r²SCAN+rVV10 gives orthorhombic Au2 Ba1 S4 Sn1 [I222] a K<sub>0</sub> of 35 GPa.
r2SCAN meta-GGA gives monoclinic Au5 Mn2 Pd5 [C2/m] a K<sub>0</sub> of 159 GPa.
r2SCAN meta-GGA gives LiMgPdSn [F-43m] a K<sub>0</sub> of 83 GPa.
r2SCAN meta-GGA gives tetragonal Ga1 Pt1 Sc2 [P4/mmm] a K<sub>0</sub> of 111 GPa.
r2SCAN meta-GGA predicts that rhombohedral Ag1 F6 In1 Na2 [R3] has a K<sub>0</sub> of 47 GPa.
r2SCAN meta-GGA gives SrZnB2O5 [C2] a K<sub>0</sub> of 68 GPa.
r2SCAN meta-GGA predicts that tetragonal Sc5 Zr4 [I4/mmm] has a K<sub>0</sub> of 64 GPa.
r2SCAN meta-GGA predicts that rhombohedral Bi1 O6 Sc1 Zn2 [R3] has a K<sub>0</sub> of 167 GPa.